Formula & System & Method & Remark & Thermochemical threshold energy at 0 K [eV] \\
\hline
the gas-phase dissociative electron attachment e⁻ + NbMe5 → NbMe4⁻ + CH3 & - & CCSD(T)//ωB97X-D3(BJ) & not checked against measurements & 1.23 \\
gas-phase dissociative electron attachment e⁻ + As(NEtMe)2(OH) → As(NEtMe)(OH) + NEtMe⁻ & - & ωB97M-V//ωB97X-D3(BJ) & not checked against measurements & 1.99 \\
gas-phase dissociative electron attachment e⁻ + InCl2(iPr-amd) → InCl(iPr-amd) + Cl⁻ & iPr-amd: N,N'-diisopropylacetamidinato & r2SCAN-D4//ωB97X-D3(BJ) & not checked against measurements & 0.44 \\
gas-phase dissociative ionization e⁻ + ZrCl(NMe2) → ZrCl + NMe2⁺ (rearranged) + 2 e⁻ & - & B2GP-PLYP-D3(BJ)//ωB97X-D3(BJ) & not checked against measurements; a ground state's spin is unsure & 9.92 \\